DFT results

[r²SCAN] amorphous Ga-Zn oxide (Ga:Zn = 2:1), Ga atom (bonded to 4 O; 3.87 Å from the defect) at an O vacancy holding two H (charge +2; as one H on metal and a hydroxyl; the missing O was bonded to 2 Ga and 1 Zn; nearest metals Ga at 1.8 Å, Ga at 1.9 Å, Zn at 3.2 Å, Ga at 3.4 Å and Ga at 3.5 Å) (remark: such values missed their lab check; a learned potential made the glass): ⁷¹Ga quadrupolar coupling constant C_Q = -21.6 MHz, asymmetry parameter of the nuclear quadrupole interaction = 0.60
[HSE06 on r2SCAN geometries] amorphous GaZnO_x (Ga/Zn = 5/1), Ga atom (bonded to 4 O at 1.78 to 1.87 Å), no defects, quench #5 (remark: such values missed their lab check; a learned potential made the glass; the sign means little, as η is near 1): ⁷¹Ga quadrupolar coupling constant C_Q = -17.0 MHz